First-principles data

rVV10 predicts that Xe (P63/mmc) has a min. optical phonon freq. at Γ (imag. as negative) of 24.68 cm-1.
LMBJ predicts that GeCO2Cl (C2/m) has a theoretical direct gap Eg,dir of 3.686 eV.